First-principles data

1. MgBeSn2As4 (space group I-4, No. 82): PBEsol volume 24.6 Å³/atom
2. wurtzite-stannite copper zinc silicon sulfide, In on the Zn site, sublattice concentration 1/4: HSE06 calculated widest gap near the Fermi level 1.012 eV, calculated gap between filled and empty levels 0.552 eV, net spin moment of the cell 1 μB, largest spin moment on one atom 0.261 μB [experimental value: undoped Cu2ZnSiS4 (wurtz-stannite, Pmn21): band gap = 2.97 eV (300 K, indirect)]
3. K4CdP2 (space group R-3m, No. 166): SCAN+rVV10 volume 35.2 Å³/atom
4. La2Au6Al(11-20) slab (space group P-3m1, No. 164), 6.3 Å thin film: PBEsol work function 4.33 eV
5. Zr4AsN2S (space group P-6m2, No. 187): r²SCAN+D3(BJ) density of states within about 0.2 eV of the Fermi level 0.374 states/eV per atom
6. Fe2Co5Ni3 (space group P3m1): r²SCAN density of states within about 0.4 eV of the Fermi level 0.902 states/eV per atom, spin polarisation near the Fermi level -71.20 %, largest spin moment on one atom 2.711 μB
7. Ta4WSe10, Bi on the Ta site (site 4 of 4) in a sheet, sublattice concentration 1/8: MACE-MPA-0 (machine-learned potential) substitution energy 2.96 eV
8. TiMoNi2Al4 (space group Pmm2), neutral Ni-on-Al antisite (next to 6 Al, 4 Mo and 2 Ni), 32-atom cell: HISS density of states within about 0.4 eV of the Fermi level 0.307 states/eV per atom, spin polarisation near the Fermi level 7.95 %, net spin moment of the cell 5.023 μB, largest spin moment on one atom 0.549 μB
9. YRh5SnP2 (space group P4/mmm, No. 123), Ga on the Sn site, sublattice concentration 1/4: SevenNet-0 (machine-learned potential) substitution energy 0.10 eV
10. TiMnTe8 (space group P422, No. 89): PET-OMat-S (machine-learned potential) volume 30.4 Å³/atom
11. Y7Au2Te2 (space group Imm2, No. 44), Al on the Au site, sublattice concentration 1/6: r²SCAN substitution energy 1.19 eV
12. Lu2Au2In(100) slab (space group P4/mbm, No. 127), 11.6 Å thin film: r²SCAN+SOC work function 3.70 eV
13. Sc3SiN (space group P4/mbm): LDA density of states within about 0.2 eV of the Fermi level 0.869 states/eV per atom
14. Rb2RuCl4Br2 (space group I4/mmm), (100) surface, 14.2 Å film: PBEsol surface energy 0.11 J/m2
15. potassium germyl (space group P2_1/m, No. 11): PET-OMAD-S (machine-learned potential) formation energy -0.15 eV/atom
16. A15 Nb3Ge (space group Pm-3n): LDA density of states within about 0.4 eV of the Fermi level 1.089 states/eV per atom